Computed values

- Rh2PtCu (R3m): r²SCAN density 14.08 g/cm³, energy above competing phases 73 meV/atom, cohesive energy 5.13 eV/atom, states at Fermi level 1.25 per eV per atom
- hexagonal lanthanum tribromide (P63/m): r2SCAN+rVV10 density 5.08 g/cm³, energy above competing phases -267 meV/atom, cohesive energy 4.47 eV/atom [observed: density 5.1 g/cm³, cohesive energy 4.32 eV per atom (heats of formation)]
- ZrTcP (P-62m): r²SCAN density 7.89 g/cm³, energy above competing phases -128 meV/atom, cohesive energy 6.28 eV/atom, states at Fermi level 0.51 per eV per atom
- TlAsO3 (Pbcm): r2SCAN+rVV10 density 6.87 g/cm³, energy above competing phases 51 meV/atom, cohesive energy 4.03 eV/atom
- ThAsSe (P4/nmm): r²SCAN density 8.74 g/cm³, energy above competing phases 13 meV/atom, cohesive energy 5.42 eV/atom, states at Fermi level 0.32 per eV per atom
- orthorhombic perovskite strontium tin oxide (Pnma): r²SCAN density 6.37 g/cm³, energy above competing phases -39 meV/atom, cohesive energy 5.20 eV/atom [observed: density 6.434 g/cm³ (perovskite, from unit-cell volume)]
- Rb3TlNb4N8 (P212121): r²SCAN density 5.14 g/cm³, cohesive energy 5.17 eV/atom
- BaYAu2Ge2 (P-6m2): PBE density 8.59 g/cm³, energy above competing phases 10 meV/atom, cohesive energy 4.03 eV/atom, states at Fermi level 0.59 per eV per atom
- SrLaSe3 (P21/c): r2SCAN+rVV10 density 5.56 g/cm³, energy above competing phases 51 meV/atom, cohesive energy 4.99 eV/atom
- LuMg2 (I4/mmm): r²SCAN density 5.03 g/cm³, energy above competing phases 25 meV/atom, cohesive energy 2.61 eV/atom, states at Fermi level 0.61 per eV per atom
- ThNCl (R-3m): r2SCAN+rVV10 density 7.08 g/cm³, energy above competing phases 73 meV/atom, cohesive energy 6.59 eV/atom
- ScZrNi (Fmmm): r²SCAN density 5.86 g/cm³, cohesive energy 5.06 eV/atom, states at Fermi level 1.06 per eV per atom
- D019 MoIr3: r²SCAN density 19.42 g/cm³, energy above competing phases -68 meV/atom, cohesive energy 7.11 eV/atom, states at Fermi level 0.53 per eV per atom
- UOs2Si2 (I4/mmm): r²SCAN density 13.44 g/cm³, energy above competing phases -91 meV/atom, cohesive energy 6.89 eV/atom, states at Fermi level 0.61 per eV per atom
- Y4Ti3WSi4 (P-42m), spin polarisation off: r²SCAN density 5.44 g/cm³, cohesive energy 5.44 eV/atom, states at Fermi level 0.761 per eV per atom
- Ba2P (P-3m1): r2SCAN+rVV10 density 3.37 g/cm³, energy above competing phases 38 meV/atom, cohesive energy 3.69 eV/atom, states at Fermi level 0.47 per eV per atom
- HfCu4In (F-43m): r²SCAN density 10.54 g/cm³, energy above competing phases 17 meV/atom, cohesive energy 4.19 eV/atom, states at Fermi level 0.50 per eV per atom
- Tl2Ta2O7 (Fd-3m): r²SCAN density 9.78 g/cm³, energy above competing phases 48 meV/atom, cohesive energy 5.90 eV/atom, states at Fermi level 0.04 per eV per atom
- BaRh2Ge2 (I4/mmm): PBE density 7.51 g/cm³, energy above competing phases -160 meV/atom, cohesive energy 4.91 eV/atom, states at Fermi level 0.25 per eV per atom
- BaCaSe2 (R-3m): r2SCAN+rVV10 density 4.54 g/cm³, energy above competing phases 40 meV/atom, cohesive energy 4.79 eV/atom
- Sc2MgZrAs4 (I4/mmm): BEEF-vdW density 4.99 g/cm³, states at Fermi level 0.14 per eV per atom
- CsLuO2 (Pna21): r2SCAN+rVV10 density 6.29 g/cm³, energy above competing phases 53 meV/atom, cohesive energy 5.66 eV/atom [observed: CsLuO2 (phase not stated): density 7.8 g/cm³]
- monticellite (calcium magnesium orthosilicate): r²SCAN density 3.06 g/cm³, energy above competing phases -14 meV/atom, cohesive energy 6.05 eV/atom [observed: density 3.054 g/cm³ (monticellite, calculated from unit cell, X-ray density)]
- K6CuBiO2 (Cmmm): r2SCAN+rVV10 density 3.23 g/cm³, energy above competing phases 7 meV/atom, cohesive energy 2.72 eV/atom